Simulation summary

SnV4O12 (No. 5) by r2SCAN meta-GGA -> static dielectric constant 8.3
O'3-NaNiO2 (No. 12), temperature: 300, grain: 20 by r²SCAN+U -> four-phonon contribution to the total scattering rate of heat-carrying phonons at room temperature (BTE, r2SCAN+U) 8.2 %, MFP above which phonons contribute half of κ_L at room temperature from the Boltzmann transport equation with r²SCAN+U 18.6 nm
Cs2ThTe3 (No. 12) by HSE06 hybrid DFT -> calculated smallest direct gap 2.80 eV, calculated energy gap including spin-orbit interaction 2.55 eV, theoretical density 5.28 g cm⁻³, E_hull (compound itself excluded from the hull) -46 meV atom⁻¹
CuIn3P2Te2 (No. 115) by r2SCAN meta-GGA -> theoretical density 5.39 g cm⁻³, E_hull (compound itself excluded from the hull) 12 meV atom⁻¹, cohesive energy 3.16 eV atom⁻¹